* YbAg$_2$ intermetallic (I4/mmm, No. 139): r2SCAN 5d orbital population per Yb atom (occupied states) 2.1, centre of gravity of the occupied Yb 5d states with respect to the Fermi energy -2.45 eV, 4f orbital population per Yb atom (occupied states) 13.7, centre of gravity of the occupied Yb 4f states with respect to the Fermi energy -0.42 eV, 4d orbital population per Ag atom (occupied states) 9.8, centre of gravity of the occupied Ag 4d states with respect to the Fermi energy -4.99 eV
* cesium iridium oxide (Cs$_4$IrO$_6$) (R$\bar{3}$c, No. 167): HSE06 calculated band gap E$_g$ 1.13 eV